Computed values

| crystal | case | method | remark | Et − Ev (0/-1), a-Al2O3 [eV] | Et − Ev (-1/-2), a-Al2O3 [eV] |
|---|---|---|---|---|---|
| oxygen vacancy (V_O) close to the interface between amorphous Al2O3 and amorphous SiO2 | z = 5.2 Å into amorphous Al2O3, with z = 0 at interface 1 | HISS | one site in one model; a metastable level in HSE06; the glass itself may hold the carrier; the same calculation in HSE06 missed its lab check | 6.14 | 5.58 |